Calculated properties

compound & symmetry & system & theory & result \\
\hline
PtHfSe₃Te & - & freestanding sheet & LDA & theoretical band gap 0.00 eV \\
B2 RuTi & Pm3̄m, no. 221 & uniaxially strained by +1% along [001] & SevenNet-l3i5 (machine-learned potential) & strain energy 1.017 meV atom⁻¹; uniaxial stress (tension positive) 2.208 GPa \\